[DFT-r2SCAN] (021) SnTiO4 surface in #31: surface energy = 1.15 J/m²
[DFT-r2SCAN] Sr3Mg2O5 in Immm: net magnetic moment = 0.00 μB per atom
[DFT-r2SCAN] Rh7Bi4S4 in C2/m: net magnetic moment = 0.00 μB per atom
[a learned potential, on a structure that the potential relaxed and DFT didn't] Zn16Ru8Sc7 in #6: volume by a learned potential, on a structure that it relaxed and DFT didn't = 15.21 Å³ per atom, formation energy by a learned potential, on a structure that it relaxed and DFT didn't = -0.315 eV per atom, energy above rivals by a learned potential, on a structure that it relaxed and DFT didn't = 65 meV per atom
[DFT-r2SCAN] AlInAg2Se4 in #82: electronic permittivity by r2SCAN = 6.97
[r2SCANh] Sn4AlGa7Mg4N16 in #82: computed band gap with spin-orbit coupling = 2.48 eV, density = 5.49 g/cm³, energy above competing phases = 48 meV/atom
[DFT-r2SCAN] Ca2Nd2NiMnO8 in Cmme: density = 5.90 g/cm³, energy above competing phases = 59 meV/atom, states at Fermi level = 0.06 per eV per atom
[DFT-r2SCAN] (010) NbCrCaSrO6 surface in #7: surface energy = 1.50 J/m²
[DFT-r2SCAN] CuSm2S in #63: shear modulus = 31 GPa, Young's modulus = 83 GPa
[vdW-DF-cx] tellurantimony (antimony tritelluride): density = 6.53 g/cm³, energy above competing phases = -31 meV/atom, states at Fermi level = 0.00 per eV per atom [lab value: density 6.44 g/cm³ (298 K)]
[the study of a defect (r2SCAN+rVV10, against HSE06's band edges)] AgMg2AlTe4 in I-42m, Zn on Al's site: defect's formation energy in mid-gap, under the growth that favours it = 0.11 eV
[r2SCAN+rVV10] In32GeP31 in P-43m, (311) surface: surface energy = 0.97 J/m²
[DFT-r2SCAN] monazite-type bismuth orthophosphate in #14: density = 6.80 g/cm³, energy above competing phases = -88 meV/atom, cohesive energy = 4.93 eV/atom [lab value: BiPO4 (P21/m): density 6.323 g/cm³]
[RPBE] (0001) Y5Ge3 surface in #193: adsorption energy of O by RPBE = -3.21 eV
[DFT-r2SCAN] Mo3PdPtN in P213: volume = 13.3 Å³ per atom
[r2SCAN+rVV10] BiTi2 in #139: shear modulus = 35 GPa, Young's modulus = 92 GPa
[r2SCAN+rVV10] ZnMg2S3 in #9: formation energy = -1.41 eV per atom
[DFT-r2SCAN] TaSc5N6 in #12, Zn in an interstitial position (Zn_i): binding energy of one added Zn atom = -7.96 eV, voltage for one added Zn atom = -3.98 V, volume that one added Zn atom takes up = 18.1 Å³, change of the cell's net moment with one Zn atom added = 0.00 μB
[DFT-r2SCAN] (11-20) Zn16PdTh2 surface in #160: surface energy = 1.36 J/m²
[DFT-r2SCAN] Ti3Zn2Ga in Cmmm, (131) surface: work function = 4.41 eV
[DFT-r2SCAN] Ta2TiC2 in #15, Be in an interstitial position (Be_i): binding energy of one added Be atom = -0.65 eV, volume that one added Be atom takes up = 6.9 Å³, change of the cell's net moment with one Be atom added = 0.00 μB
[DFT-r2SCAN] GaSrP in #62, neutral Ga vacancy (V_Ga): change of the net moment by a vacancy = 0.00 μB
[DFT-r2SCAN] (001) Th5PSe4 surface in #12: surface energy = 0.95 J/m²
[DFT-r2SCAN] La2O in #166: bulk modulus = 50 GPa